compound	space group	method	N(E) within ~0.2 eV of EF [states/eV per atom]	Hill-averaged shear modulus GH [GPa]	Hill-averaged Young's modulus [GPa]	structural energy difference relative to the R-3m form [meV per atom]	νH	longitudinal wave speed cL in a polycrystal [km/s]
Ag3Sr	Pmmn, orthorhombic	PBEsol	0.367	17.56	46.16	-5.25	0.314	2.978